Calculated properties

Compound	Space group	System	Theory	Remark	Result
PdNiB2	Pmn21, No. 31	-	DFT-PBEsol	-	volume 9.1 Å³/atom
MoRuIrO6	P3m1, No. 156	-0.5% biaxial strain in the (0001) plane	PET-OMat-S (machine-learned potential)	-	lowest optical phonon at the zone centre (negative if imaginary) 144.6 cm⁻¹
Ga4NP2Sb	P3m1, No. 156	-	DFT-HSE06	-	energy of formation -0.14 eV/atom
ZrSe2I2	C2/m, No. 12	-	DFT (LDA)	-	lowest optical phonon at the zone centre (negative if imaginary) 46.65 cm⁻¹
CsLi2P	R-3m	-	DD-r²SCANH	-	computed smallest direct gap 1.726 eV
CdZn5SSe5	Cm, No. 8	-	DFT-HSE06	-	volume 23.5 Å³/atom
LaAgMgAl4	P4/mmm, No. 123	on the lattice of LaAgMgIn4	HSE12s	-	density of states within about 0.2 eV of the Fermi level 0.422 states/eV per atom
Ti4PdAu	Cmmm, No. 65	-	DFT (LDA)	doubtful: it includes the strain energy of another functional's geometry	energy of formation -0.40 eV/atom
MgRhZn	Amm2	+3% biaxial strain in the (100) plane, other dimensions held	r²SCAN+rVV10	-	density of states within about 0.2 eV of the Fermi level 0.254 states/eV per atom
LiBeSb	F-43m	-	DFT-r2SCAN	-	density 4.164 g/cm³; mean distance to the nearest neighbour 2.613 Å; lattice constant a 6.034 Å; mean distance from the Be site to its 4 nearest neighbours 2.613 Å
Mg2Rh4AlSi	P4/mmm, No. 123	-	DFT-PBEsol	-	phonon-limited resistivity at 300 K 3.5 μΩ cm
Cu5InP	P4/mmm	-	PET-OMat-S (machine-learned potential)	-	lowest optical phonon at the zone centre (negative if imaginary) 83.73 cm⁻¹